Computed values

Compound, Space group, System, Method, Calculated Eg [eV]
Li3LaAs2, "P-3m1, no. 164", start: HSE06, GW (G0W0 from HSE06), 1.11